tetragonal W$_{3}$MoO$_{12}$ (I4mm), uniaxial strain ε = -2.4% along [100]
functional: PBEsol
remark: doubtful
optical extinction coefficient at a wavelength of 589 nm: 0.503

trigonal YLuN$_{2}$ (P$\bar{3}$m1), 16 GPa
functional: HSE06
remark: doubtful
optical extinction coefficient at a wavelength of 589 nm: 1.021